Simulation summary

Compound; Symmetry; Case; Functional; Remark; Result
Ru atom dissolved interstitially in amorphous ZrO2; -; charge +1, mean over cells' lowest sites; r²SCAN; "this method missed its lab check; a learned potential made the glass"; shortest Ru–X distance (X = any atom) 2.06 Å
cubic Cu (copper); No. 225; substitutional Ru (Cu site) at the 1/2⟨110⟩ dislocation of 60° character, Burgers vector 1/2⟨110⟩, line along ⟨110⟩, glide plane (111), one defect per 7.6 Å of line; PBEsol; -; "dNN(Ru) in the bulk 2.54 Å; Löwdin charge of Ru in the bulk -0.52 e"